Calculated properties

cubic AgMg₃O₄ (Pm-3m), (100) slab; DFT (r2SCAN); surface energy 0.67 J/m2
hexagonal CaZnGe (P6₃/mmc), (10-12) slab; DFT (r2SCAN); work function 3.12 eV